With LDA, we obtain for In2Sb2S3Se3 [R3m] (remark: doubtful) an electron band mass of 0.27 m0.
With PBEsol, we obtain for TlAgTe [Cmcm] (remark: without LO-TO splitting) a top zone-centre optical mode of 114 1/cm.
With HSE12s, we obtain for AgTi2 [I4/mmm] (-1% [001] uniaxial strain) a volume of 17.1 Å³/atom.
With HSE06, we obtain for HfZr3Cu2 [P4mm] (remark: without LO-TO splitting) a top zone-centre optical mode of 205 1/cm.
Calculations on SnSrK2S4 [I-42m] with GW (G0W0 from LDA) yield a computed energy band gap of 3.79 eV.
Calculations on InAl3N4 [P3m1] (+2.4% biaxial strain in the (0001) plane) with PBEsol yield a volume of 12.0 Å³/atom.
With LDA, we obtain for Al4PAsSb2 [R3m] a directionally averaged hole effective mass (harmonic mean) of 0.234 m0.
Calculations on Al3InP2Sb2 [Cmm2] with PBEsol yield a bulk modulus B0 of 63 GPa.
With PBEsol, we obtain for FeReB2 [Amm2] an isotropic Poisson ratio (VRH) of 0.309, a polycrystalline P-wave velocity of 6.593 km s⁻¹, a polycrystalline shear wave velocity of 3.465 km s⁻¹ and a Debye temperature (elastic) of 556.4 K.
Calculations on AuVTi2 [P4/mmm] with mBEEF (remark: doubtful: the average over energy may be far from the value at the Fermi level itself, and can even change the other way) yield a mean density of states in a window of roughly ±0.2 eV centred on EF of 1.048 states/eV per atom.
Calculations on ordered Si0.5Ge0.5 [P21] with r2SCAN yield a min. optical phonon freq. at Γ (imag. as negative) of 75.30 1/cm, a one-third of the trace of the high-frequency dielectric tensor of 21.49 and a static refractive index n(0) averaged over directions of 4.636.
Calculations on In2RhPt [P4/mmm] with PBEsol yield a formation energy of -0.41 eV/atom.
With PBEsol, we obtain for SnCdPbSe3 [P3m1] a volume of 25.6 Å³/atom.
With r2SCAN, we obtain for Be2MgTe3 [Cc] a computed minimum vertical band gap of 2.785 eV.
Calculations on Hf4CN3 [I4/mmm] with PBEsol yield a bulk modulus B0 of 275 GPa.
Calculations on NaScBi2O6 [R3] (-3% biaxial strain in the (0001) plane) with HSE06 yield a computed minimum vertical band gap of 2.060 eV.